InAl2PAs2 (space group P3m1), +1% uniaxial strain along [0001]; HSE06; theoretical minimum direct band gap 1.686 eV
hafnium niobium selenide (Hf2NbSe6) (space group R-3); r2SCAN+D3(BJ); density of states within about 0.4 eV of the Fermi energy 0.457 states/eV per atom
Al2WO6 (space group P-31m); AM05; direction-averaged optical dielectric constant 5.282; n_avg (long-wavelength limit, mean over directions) 2.298; double refraction (n_e − n_o) 0.204
Ga2SiS (space group I-42d), -1% [100] uniaxial strain; LDA; average volume per atom 21 Å^3/atom
titanium telluride (Ti2Te) (space group I4/mmm); PET-OMat-S (machine-learned potential); average volume per atom 18 Å^3/atom
RbPBr6 (space group C2/m), +3% biaxial strain in the (001) plane; PBEsol (remark: without LO-TO splitting); top zone-centre optical mode 345 cm^-1
barium gallium bismuth oxide (Ba2GaBiO6) (space group Fm-3m); MACE-MPA-0+D3(BJ) (machine-learned potential); formation energy -2.2 eV per atom
ordered MgS0.6Se0.2Te0.2 (space group Imm2), at a pressure of 0.5 GPa; r2SCAN; lowest q = 0 optical phonon frequency ν_opt (minus sign if imaginary) 49.72 cm^-1; direction-averaged optical dielectric constant 4.175; n_avg (long-wavelength limit, mean over directions) 2.043
Ir2SnPb3 intermetallic (space group Pn-3m), shear strain of +3% between the [001] and [110] directions; HSE06; strain energy per atom 0.132 meV atom⁻¹; shearing stress (τ) 0.524 GPa
corundum-type V2O3 (space group R-3c); r2SCAN+rVV10; density of states within about 0.2 eV of the Fermi energy 0.516 states/eV per atom; spin polarization ratio near the Fermi energy 100 %; maximum spin magnetic moment on a single atom 1.657 Bohr magnetons; vs measured: ordered moment 1.2 μB (for V)
WC-type zirconium monosulfide (space group P-6m2), (10-10) biaxial strain, ε = +1%; GFN1-xTB (tight binding); density of states within about 0.2 eV of the Fermi energy 1.464 states/eV per atom; mean Fermi velocity ⟨v_F⟩ 0.627 10⁵ m/s; strain energy per atom 1.672 meV atom⁻¹; avg. in-plane stress (+ = tension) 1.217 GPa
ordered MgS0.2Se0.8 (space group I4/mmm); BEEF-vdW; formation energy -1.3 eV per atom
thallium bismuth telluride (Tl3BiTe4) (space group I4/mmm); PBEsol; elastic constant C33 58.29 GPa; elastic constant C44 7.22 GPa; Voigt-Reuss-Hill Poisson ratio ν_VRH 0.363; longitudinal acoustic velocity (polycrystalline average) 2.560 km s⁻¹; polycrystalline transverse sound velocity 1.187 km s⁻¹; Debye temperature from elastic constants 125.3 K
sodium iridium sulfide (NaIrS2) (space group P6_3/mmc); PBEsol; B_0 77 GPa
vanadium titanium tantalum oxide (VTiTaO6) (space group P4_2nm); r2SCAN; magnetic moment 0.2 Bohr magnetons per atom
Ta4WTi (space group P4/mmm); SCAN; density of states within about 0.2 eV of the Fermi energy 1.427 states/eV per atom
RbMgAsBr6 (space group P312); BEEF-vdW (remark: doubtful); hole effective mass m_h* harmonically averaged over directions 6.541 m0
potassium lithium phosphide (KLi2P) (space group R-3m); QSGW; theoretical minimum direct band gap 2.186 eV
In3As2Sb (space group Pmn2_1); PBEsol; B_0 50 GPa
Pd3Cu (space group P4/mmm); EAM (force field); frequency of the highest optical mode at Γ in the computed cell 226.6 cm^-1
MoP (space group P-6m2), +4.5% shear strain between [0001] and [11-20]; PET-MAD-S 1.6 (machine-learned potential); strain energy per atom 13.78 meV atom⁻¹; shearing stress (τ) 6.784 GPa
Sr4Zr3PbO12 (space group Im-3m); WC; average volume per atom 14 Å^3/atom
beryllium magnesium zinc telluride (BeMgZn2Te4) (space group P-42m); TM; average volume per atom 27 Å^3/atom
ScPdAg intermetallic (space group Cmcm), shear strain of +1.5% between the [010] and [100] directions; r2SCAN; lowest q = 0 optical phonon frequency ν_opt (minus sign if imaginary) 59.24 cm^-1
SbNbO4 (space group Cmc2_1), (001) biaxial strain, ε = -1.6%; HSE06; lattice parameter a 3.851 Å; lattice constant b 14.47 Å; cell parameter along the c axis 5.927 Å; crystal density 5.605 g/cm^3; mean nearest-neighbour distance 1.929 Å; shortest center-to-vertex distance in the Sb coordination polyhedron 1.989 Å; vs measured: unstrained SbNbO4 (stibiocolumbite, Pna21): density 5.68 g/cm³
Sc2AuGa3 intermetallic (space group P3m1); HSE06; theoretical band gap 0.0 eV
HfTe (space group I41md), +4.5% shear strain between [110] and [001]; r2SCAN+SOC; theoretical band gap 0.0 eV
ZnIn2HfO6 (space group R3); r2SCAN; hole effective mass m_h* harmonically averaged over directions 1.536 m0
KNaAg2Se2 (space group P-3m1); PET-MAD-S 1.6 (machine-learned potential); elastic constant C44 12.25 GPa; Voigt-Reuss-Hill Poisson ratio ν_VRH 0.294; longitudinal acoustic velocity (polycrystalline average) 3.320 km s⁻¹; polycrystalline transverse sound velocity 1.793 km s⁻¹; Debye temperature from elastic constants 204.0 K
AgIn2S3I (space group Cm); HSE06; theoretical minimum direct band gap 1.803 eV
calcium magnesium germanide (CaMgGe) (space group F-43m); PBEsol+D3; G_VRH 31.63 GPa; Young's modulus E in the Hill approximation 77.17 GPa; elastic constant C11 100.6 GPa; elastic constant C12 18.58 GPa; elastic constant C44 26.57 GPa
magnesium zirconium nitride (MgZrN2) (space group R-3m), (0001) biaxial strain, ε = -2%; HSE06+BSE; refractive index at 589 nm including excitonic effects 3.237